First-principles data

Q: What does r²SCAN give for a Pd-for-Pt substitution (next to 6 Te) in Pt2 Te3 (R-3m) (1-in-16 replacement)?
A: The a-axis lattice constant is 4.025 angstrom, the unit cell dimension c is 52.88 angstrom, the doped-site bond distance d$_{avg}$, averaged over the 6 nearest neighbours is 2.710 angstrom and the volume change per atom is -0.226 %.